Computed values

1. an interstitial O2 molecule in amorphous In-Ga oxide (In:Ga = 1:2): HSE06 (relaxed in HSE06) (remark: a learned potential made the glass; not checked against measurements, and a related check on crystals missed) standard deviation over sites beside voids of the effective correlation energy U 0.33 eV
2. Si2ON2 (#36), Be atom occupying a Si lattice site (Be_Si): r2SCAN (remark: the spin is unsure) number of unpaired electrons (q = 0) 2, number of unpaired electrons (q = -1) 1, number of unpaired electrons (q = -2) 0.0, m_loc(Be), q = 0, PAW-sphere projection -0.03 μ_B
3. clean Ru(0001) surface, reaction Ta(NMe2)5 → Ta(NMe2)4* + NMe2* (Ta(NMe2)5 = pentakis(dimethylamido)tantalum) at a full inhibitor layer of (dimethylamino)trimethylsilane (bound by SiMe3(NMe2) → SiC5H14N* + ½ H2; 1.9 per nm²), less one molecule per cell,, in-plane cell area 1.57 nm²: r2SCAN+rVV10 (remark: an unconfirmed saddle) Bader net atomic charge of the reacting Ta at the saddle point 2.35 e, Bader net atomic charge of the reacting N at the saddle point -1.11 e
4. PbHgNa2 (#63), r2SCAN-optimized geometry, lattice parameters a > b > c: PBEsol Sharvin conductance per unit area through the (111) plane 0.195 ×10¹⁵ S/m²
5. methylated amorphous SiO2 (a model of SiOCH), with 2.8 Si-CH3 and 1.4 OH per nm², reaction O-H* + Mo(NMe2)4 → O-Mo(NMe2)3* + HNMe2 (Mo(NMe2)4 = tetrakis(dimethylamido)molybdenum), 1.45 nm² cell, gas at 10 Pa: transition-state theory on r2SCAN+rVV10 (remark: this method missed its lab check on sticking probabilities; one patch of a glass that a learned potential made; the slab may have a lower form) Arrhenius activation energy at 250 °C, relative to the adsorbed state 0.05 eV, log10 of the pre-exponential factor for the reaction from the adsorbed state in s⁻¹ at 250 °C 12.1, log10 of the first-order rate constant for reaction of the adsorbed species, in s⁻¹, at 250 °C 11.6, log10 of the reaction probability at 250 °C 0.0
6. AlH3 adsorbed on Al-terminated Al3Ta(110): RPBE//rev-vdW-DF2 (remark: the same calculation in rev-vdW-DF2 missed its lab check on binding energies) G_ads (harmonic), 10 Pa, 200 °C -0.51 eV, G_ads (harmonic), 10 Pa, 300 °C -0.26 eV, G_ads (harmonic), 10 Pa, 400 °C -0.02 eV
7. aqueous GeH(GeH3)(SiH3)-SiH3 + OH⁻ reaction (Ge–Si cleavage, SiGe cluster model), direct mechanism with no adduct intermediate, 3 additional explicit waters, etchant concentration 1 mol/L: r2SCAN-D4/SMD//B3LYP-D4 (remark: this method missed its lab check; the change with temperature is unreliable; ωB97M-V's barriers for Ge and SiGe are far above those from measured etch rates) log10 of the per-bond transition state theory rate in s⁻¹ at 80 °C in 1 M etchant -8.3
8. atomic H adsorbed on Mo(321) precovered with 9.0 C per nm², 1.11 nm² cell: RPBE//rev-vdW-DF2 (remark: the same calculation in rev-vdW-DF2 missed its lab check on clean surfaces; the surface itself rearranges; the search may have missed a lower arrangement of the layer; may include a further rebuilding of the surface) ΔEf (vs. H2(g)) -0.43 eV, ΔE_ads relative to the clean surface (positive = weaker adsorption) 0.26 eV
9. gaseous Fe(OH)2, name: dihydroxoiron: ωB97M-V//ωB97X-D3(BJ) Fe(3d) character of the hole left by vertical ionisation 100 %, RMS radius of the vertically ionized orbital 0.8 angstrom
10. Rh (#225), unsupported (111) film with a thickness of 0.66 nm, made, 3 layers of atoms, upper face decorated with ordered nitrogen adatoms (8 nm⁻²), J ∥ [10-1], T = 300 K: r2SCAN (remark: not checked against measurements; magnetic here, unlike the bulk, perhaps spuriously; functionals differ widely on its moments; the adsorbed layer is unstable against desorbing as molecules) ballistic-limit G/W (chemical potential shift Δμ = -0.2 eV) 12.3 G₀/nm, ballistic-limit G/W (chemical potential shift Δμ = -0.1 eV) 11.9 G₀/nm, ballistic-limit G/W (chemical potential shift Δμ = +0.1 eV) 10.8 G₀/nm, ballistic-limit G/W (chemical potential shift Δμ = +0.2 eV) 11.1 G₀/nm
11. SiCl3CH3 adsorbed on the Ir(111) surface: rev-vdW-DF2 (remark: this method missed its lab check) energy of adsorption (negative = exothermic) -0.51 eV, E_f (vs. CH4(g), SiH4(g), HCl(g), H2(g)) -2.89 eV
12. the gas-phase dissociative electron attachment e⁻ + YCl3(SMe2) → YCl2(SMe2) + Cl⁻: r2SCAN-D4//ωB97X-D3(BJ) (remark: not checked against measurements) thermochemical onset at 0 K 2.13 eV
13. bare W(110), reaction [C4H7O]* + Mo(NtBu)2(NMe2)2 → NMe2* + [C4H7O]Mo(NtBu)2(NMe2)* (Mo(NtBu)2(NMe2)2 = bis(tert-butylimido)bis(dimethylamido)molybdenum) at a full inhibitor layer of butanal (bound by butanal → C4H7O* + ½ H2; 4.0 per nm²), 1.48 nm² cell, gas at 10 Pa: transition-state theory on optB88-vdW//r2SCAN+rVV10 (remark: not checked against measurements; a higher saddle may lie on the way; the product can fall back, so it assumes a further step that takes 1 s; the top may be a constrained point on the way into the layer; with estimated vibrations) base-10 logarithm of the per-site net rate in s⁻¹ at 150 °C, assuming no competing reactions -41.9, base-10 logarithm of the per-site net rate in s⁻¹ at 250 °C, assuming no competing reactions -35.2, base-10 logarithm of the per-site net rate in s⁻¹ at 350 °C, assuming no competing reactions -31.1
14. hydroxylated monoclinic HfO2(-111), with 2.3 terminal OH and 2.3 bridging OH per nm², surface Hf atom (bonded to 7 O; 1.8 Å below the adsorbate-free surface's top heavy atom) beside intact adsorbed TaCl5, coverage 0.76 per nm²: HSE06 ΔSCF on r2SCAN+rVV10 geometries (remark: its lab check passed, but had no case like this; a bond of the surface opens; less sure for a transition metal in a compound) Hf 4f7/2 core-level shift with respect to the substrate line 0.20 eV
15. clean Cu(111) surface, HfCl4 adsorbed on a full inhibitor layer of pivalic acid (bound by tBuCOOH → C5H9O2* + ½ H2; 3.4 per nm²), in-plane cell area 1.48 nm², pressure of the gas 10 Pa: transition-state theory on optB88-vdW//r2SCAN+rVV10 (remark: not checked against measurements; with estimated vibrations) log10 θeq of the intact molecule at 250 °C, neglecting reactions -9.0
16. wurtzite AlN (P63mc), interstitial C, with the pure elements as reservoirs: rev-vdW-DF2 with HSE06 band edges (remark: a lower state may be missing; not checked against measurements) formation energy ΔEf with the Fermi level at the center of the bandgap 6.67 eV, energetically most favorable charge state, Fermi level halfway between VBM and CBM 1 e
17. wurtzite Al0.67Sc0.33N in which Zn replaces 8.33% of the cations and O replaces 8.33% of the anions, stress-free, Al28Sc16Zn4N44O4 SQS supercell, one configuration: r2SCAN ε11^S (static, ⊥ c) 9.49, εzz (static, z ∥ c) at constant strain 16.22
18. H-terminated Si(001)-(2×1), reaction Si2H6(g) + H* → Si2H5* + H2(g) (exchange with a surface group; the molecule's Si atom gives one of its own H atoms to the leaving group, and takes the surface's) at a surface Ge atom next to Ge, in-plane supercell area 2.36 nm²: ωB97M-V//r2SCAN+rVV10 (remark: not checked against measurements) reactant adsorption energy (negative if bound) -0.50 eV, reaction energy ΔE, separated reactants → separated products -0.45 eV, ΔE_rxn from the separated reactants to the adsorbed products, prior to desorption -0.52 eV, desorption energy of the gaseous product 0.08 eV
19. gaseous Ru(acac)3⁺, triplet, cation of: tris(acetylacetonato)ruthenium: ωB97X-D3(BJ) Hirshfeld charge on Ru 0.76 e, least positive Hirshfeld charge on one acetylacetonato ligand 0.07 e, most positive Hirshfeld charge on one acetylacetonato ligand 0.08 e, Hirshfeld spin on Ru 1.44, lowest Hirshfeld spin population on one acetylacetonato ligand 0.17, highest Hirshfeld spin population on one acetylacetonato ligand 0.21
20. one rhodium atom on an unsupported 1T-phase SnS2 monolayer with one sulfur vacancy on the upper side: HSE06+rVV10 on r2SCAN+rVV10 geometries (remark: the same calculation in r2SCAN+rVV10 missed its lab check) −ΔE_ads at the most stable site, relative to the free atom 5.74 eV, energy at the top of the pass-through barrier, relative to the atom far from the sheet -3.51 eV, energy at the global minimum site vs. adatom on the pristine sheet -1.54 eV, energy difference between the penetration transition state and an adatom on the pristine sheet, positive if the transition state is higher 0.68 eV
21. amorphous multicomponent oxide with In, Ga and Zn cations in a mole ratio of 3:1:2, O atom (bonded to 1 In and 2 Ga; 2.94 Å from the defect) at an O vacancy holding two H (charge +2; as one H on metal and a hydroxyl; the missing O was bonded to 1 In, 1 Ga and 2 Zn; nearest metals Zn at 1.7 Å, Ga at 2.0 Å, Zn at 2.1 Å, In at 3.0 Å and Ga at 3.4 Å): LAK on r2SCAN geometries (remark: such values missed their lab check; a learned potential made the glass; includes a lasting rearrangement of the glass) ¹⁷O quadrupolar coupling constant C_Q 5.19 MHz
22. B2 AuSc, DFT-r2SCAN optimised crystal structure: r2SCAN+SOC + Boltzmann transport with a constant mean free path (remark: the same calculation in r2SCAN missed its lab check; the lattice has imaginary phonons at 295 K in one or more functionals) ordinary Hall coefficient for ωcτ ≪ 1 at 295 K (RH < 0 for electrons) 0.518 ×10⁻¹⁰ m³/C
23. gas-phase dissociation SnF(dmamp)⁺ → SnF + dmamp⁺ (rearranged), dmamp: 1-dimethylamino-2-methyl-2-propoxo: ωB97M-V//ωB97X-D3(BJ) (remark: not checked against measurements) E_diss at 0 K 0.68 eV
24. net deposition reaction MoF5 (g) + 13⁄12 Si3H8 (g) -> MoSi2 (s) + 5⁄4 SiF4 (g) + 13⁄3 H2 (g): rev-vdW-DF2 (remark: this method missed its lab check, putting depositions too far uphill) ΔEel for the reaction -7.80 eV, Gibbs free energy change at 200 °C for gaseous reactants and products each at 1 bar -9.20 eV, Gibbs free energy change at 300 °C for gaseous reactants and products each at 1 bar -9.46 eV, Gibbs free energy change at 400 °C for gaseous reactants and products each at 1 bar -9.72 eV
25. [NbO(C2H3O2)(OH)3(H2O)]- in aqueous media, octahedral, singlet, ligand bound by 1 carboxyl O; ligand, in any protonation state: acetate: ωB97M-V/SMD//B3LYP-D4 with 12 explicit outer waters total intrinsic atomic orbital (IAO) charge on the outer waters -0.26 e
26. the aqueous equilibrium [Ni(H2O)6]²⁺ + C3H10N2 ⇌ [Ni(C3H10N2)(H2O)4]²⁺ + 2 H2O, ligand, in any protonation state: 1,3-diaminopropane: r2SCAN-D4/SMD//B3LYP-D4 with no outer waters (remark: the same calculation in ωB97M-V/SMD missed its lab check; the method's mean absolute error on like measurements is 8.8 log units) log K for binding at 25 °C 14.1
27. Si-doped o-HfO2 (Pca2₁) at 6.25% of the cation sites, with the dopants layered in successive adjacent cation planes perpendicular to b, no external stress, supercell composition Hf30Si2O64: r2SCAN (remark: not checked against measurements; the polar phase is strongly distorted; uncertain, as one strain is very soft) Hill bulk modulus, BH 193 GPa, polycrystalline shear modulus in the Hill approximation 70 GPa
28. As in place of one Rh atom 0.8 Å below the Si-terminated MnP-type RhSi(011) surface, axes b < a < c, As relaxes off the site: BEEF-vdW on rescaled rev-vdW-DF2 geometries (remark: the same calculation in rev-vdW-DF2 missed its lab check on pure metals; metastable, as the impurity lies lower away from the site; reference state: a whole plane shifted sideways, so it may depend on the slab's size) seg. energy (ref. like site at depth 3.3 Å, negative favors this site) -1.25 eV
29. low-density amorphous InGaZnO4 (5.53 g/cm³), O atom (bonded to 2 Ga and 1 Zn; 2.79 Å from the defect) at an O vacancy holding one H (charge -1; as H on metal; the missing O was bonded to 1 In, 2 Ga and 1 Zn; nearest metals Ga at 1.8 Å, In at 2.5 Å, Ga at 2.5 Å, Zn at 2.7 Å and Zn at 2.9 Å): r2SCAN (remark: such values missed their lab check; a learned potential made the glass; it may ionize in a larger cell; metals trap two of the electrons, and in HSE06 such forms are almost never as stable as charge +1; includes a lasting rearrangement of the glass) ¹⁷O quadrupolar coupling constant C_Q 5.88 MHz, asymmetry ηQ of the quadrupole coupling tensor 0.73
30. Cu2O(100) with 5.6 bridging OH/nm² (model of native copper oxide), reaction O-H* + Ru(tmm)(CO)3 → O-Ru(CO)3(tmm·H)* (Ru(tmm)(CO)3 = tricarbonyl(trimethylenemethane)ruthenium) at a full inhibitor layer of ethanol (bound by EtOH + OH* → C2H5O* + H2O; 5.6 per nm²), less one molecule per cell,, in-plane cell area 1.43 nm², pressure of the gas 10 Pa: transition-state theory on HSE06-D3(BJ)//r2SCAN+rVV10 (remark: not checked against measurements; the product can fall back, so it assumes a further step that takes 1 s; with estimated vibrations) base-10 logarithm of the per-site net rate in s⁻¹ at 150 °C, assuming no competing reactions -27.3, base-10 logarithm of the per-site net rate in s⁻¹ at 250 °C, assuming no competing reactions -24.7, base-10 logarithm of the per-site net rate in s⁻¹ at 350 °C, assuming no competing reactions -22.9
31. the aqueous equilibrium [NbO(OH)3(H2O)2] + C6H6O2 ⇌ [NbO(C6H5O2)(OH)2(H2O)] + 2 H2O, ligand, in any protonation state: catecholate: ωB97M-V/C-PCM//B3LYP-D4 with no outer waters (remark: not checked against measurements, and ωB97M-V/SMD's mean absolute error on binding constants is 8.1 log units) log_10 K (25 °C) 2.0
32. water-solvated [Cu(H2NSO3)(H2O)3] complex, roughly tetrahedral, singlet, ligand bound by 1 amide N; ligand, in any protonation state: sulfamate: B3LYP-D4/C-PCM with no outer waters largest harmonic wavenumber 3824 cm^-1